formula & symmetry & method & single-crystal elastic constant C44 [GPa] & Poisson's ratio (Hill) & polycrystalline P-wave velocity [km/s] & polycrystalline transverse sound velocity [km/s] & Debye temperature from elastic constants [K] \\
\hline
CaZn3Ge & P4mm & PET-OMat-S (machine-learned potential) & 35.90 & 0.243 & 4.449 & 2.592 & 319.5 \\
MnPdNi2 & P4/mmm & PET-OMat-S (machine-learned potential) & 115.1 & 0.286 & 5.349 & 2.930 & 418.4 \\